DFT results

Formula, Case, Method, Remark, Rice-Wang change in the work of separation per solute atom (negative if embrittling) (solute at its most stable site on either fracture surface) [eV]
Cu at the Σ7 (0001) twist boundary in hexagonal close-packed Ru, 1 solute atom per 1.33 nm², PBEsol, only its sign in r2SCAN was checked against measurements, -0.31
interstitial O at the Σ5 (310)[001] symmetric tilt grain boundary in CsCl-type RhAl, one solute atom per 0.84 nm², RPBE, not checked against measurements, -1.09